gas-phase dissociation GaCl3(PMe3)⁺ → GaCl2(PMe3) + Cl⁺
functional: ωB97M-V//ωB97X-D3(BJ)
remark: not checked against measurements
D(0 K): 8.37 eV

the gas-phase dissociation CoFCl2⁺ (rearranged) → CoCl2⁺ + F
functional: ωB97M-V//ωB97X-D3(BJ)
remark: not checked against measurements
D(0 K): 2.75 eV

gas-phase dissociation AlH(OSiMe3)⁺ (rearranged) → AlH⁺ + OSiMe3
functional: ωB97M-V//ωB97X-D3(BJ)
remark: not checked against measurements
D(0 K): 5.99 eV

gas-phase dissociation ZnMe(GeH3)⁺ → ZnMe + GeH3⁺
functional: ωB97M-V//ωB97X-D3(BJ)
remark: not checked against measurements
D(0 K): 2.21 eV

Sn(OH)3⁺ + F dissociation pathway of isolated SnF(OH)3⁺
functional: ωB97M-V//ωB97X-D3(BJ)
remark: not checked against measurements
D(0 K): 1.78 eV

gas-phase dissociation SiMe2(vinyl)⁺ → SiMe(vinyl)⁺ + CH3
functional: ωB97M-V//ωB97X-D3(BJ)
remark: not checked against measurements
D(0 K): 4.24 eV

gas-phase dissociation MeOCH2CH2OMe⁺ → CH3OCH2CH2OCH2 + H⁺, parent molecule: 1,2-dimethoxyethane
functional: ωB97M-V//ωB97X-D3(BJ)
remark: not checked against measurements
D(0 K): 8.64 eV

gas-phase dissociation Mg(OH)(OiPr)⁻ → Mg(OiPr) + OH⁻
functional: ωB97M-V//ωB97X-D3(BJ)
remark: not checked against measurements
D(0 K): 3.22 eV

HfHF2⁻(g) → HfF2(g) + H⁻(g)
functional: ωB97M-V//ωB97X-D3(BJ)
remark: not checked against measurements; the spin-orbit correction may lower a closed shell slightly too much
D(0 K): 2.99 eV

gas-phase dissociation HfCp(NMe2)⁻ → Hf(NMe2) + Cp⁻
functional: ωB97M-V//ωB97X-D3(BJ)
remark: not checked against measurements
D(0 K): 2.67 eV

gas-phase dissociation Si(allyl)Cl3⁺ → SiCl3⁺ + allyl
functional: ωB97M-V//ωB97X-D3(BJ)
remark: not checked against measurements
D(0 K): 1.94 eV

gas-phase dissociation BHEt2⁺ → BHEt⁺ + C2H5
functional: ωB97M-V//ωB97X-D3(BJ)
remark: not checked against measurements
D(0 K): 1.50 eV